First-principles data

Crystal & Symmetry & System & Theory & Result \\
\hline
HfZrO4 & I41/a, #88 & - & DFT (PBEsol) & highest zone-center phonon frequency of the computed cell 699.5 cm^-1; excess enthalpy over a mechanical mixture of P42/nmc HfO2 and P42/nmc ZrO2 0.761 meV/atom \\
Ca2ZnHgAs2 & Cm, #8 & - & r2SCAN meta-GGA & highest zone-center phonon frequency of the computed cell 212.5 cm^-1; excess enthalpy over a mechanical mixture of C2/m CaZnAs and C2/m CaHgAs -21.85 meV/atom \\
YBC & P-6m2, #187 & - & MACE-MPA-0 (machine-learned potential) & highest zone-center phonon frequency of the computed cell 665.4 cm^-1 \\
wurtzite MgSe & P63mc, #186 & - & DFT (PBEsol) & highest zone-center phonon frequency of the computed cell 288.1 cm^-1 \\
zinc-blende BeSe & F-43m, #216 & - & DFT (PBEsol) & highest zone-center phonon frequency of the computed cell 610.2 cm^-1 \\
Mg3NiO4 & Pm-3m, #221 & +3% uniaxial strain along [110] & DFT (PBEsol) & highest zone-center phonon frequency of the computed cell 546.1 cm^-1; largest on-site spin moment 1.289 Bohr magnetons; energy relative to the unstrained structure 7.084 meV/atom; σ (uniaxial, tension positive) 8.123 GPa \\
Ir2Bi2SeS & P21, #4 & - & r2SCAN meta-GGA & highest zone-center phonon frequency of the computed cell 314.2 cm^-1; excess enthalpy over a mechanical mixture of P213 IrBiSe and P213 IrBiS 9.966 meV/atom \\
MgHfIrGa & F-43m & - & HSE06 hybrid DFT & highest zone-center phonon frequency of the computed cell 325.7 cm^-1 \\
Li6Br2I3Cl & P1, #1 & - & r2SCAN meta-GGA & highest zone-center phonon frequency of the computed cell 353.9 cm^-1; excess enthalpy over a mechanical mixture of Imm2 Li3BrI2 and Imm2 Li3BrCl2 8.182 meV/atom \\
HfZr3O8 & P1, #1 & - & r2SCAN meta-GGA & highest zone-center phonon frequency of the computed cell 753.5 cm^-1; excess enthalpy over a mechanical mixture of P21/c HfO2 and P21/c ZrO2 0.415 meV/atom \\
ZnCd5O6 & P31m & - & DFT (PBEsol) & highest zone-center phonon frequency of the computed cell 491.3 cm^-1; excess enthalpy over a mechanical mixture of P63mc ZnO and P63mc CdO 5.363 meV/atom \\
Zr4FeNi & I422, #97 & - & MACE-MPA-0 (machine-learned potential) & highest zone-center phonon frequency of the computed cell 199.8 cm^-1; excess enthalpy over a mechanical mixture of I4/mcm Zr2Ni and I4/mcm Zr2Fe 8.575 meV/atom \\
La2Se2S & R-3m, #166 & - & HSE06+D3(BJ) & highest zone-center phonon frequency of the computed cell 235.7 cm^-1 \\
La6Al3Ga2Ge & C2 & - & PET-MAD-S 1.6 (machine-learned potential) & highest zone-center phonon frequency of the computed cell 244.2 cm^-1 \\
beta-HfNBr & - & - & r2SCAN+D3(BJ) & highest zone-center phonon frequency of the computed cell 716.2 cm^-1 \\
BaSrZnTeO6 & Cm, #8 & - & r2SCAN meta-GGA & highest zone-center phonon frequency of the computed cell 724.2 cm^-1 \\